| Compound | Symmetry | Theory | Remark | Calculated lowest direct bandgap [eV] | experimental value |
|---|---|---|---|---|---|
| Tl3TaS4 | No. 217 | HSE06, corrected for spin-orbit coupling | - | 2.90 | band gap 2.6 eV |
| H4B2O4 | No. 14 | revPBE | it relaxed far from the starting structure | 5.04 | - |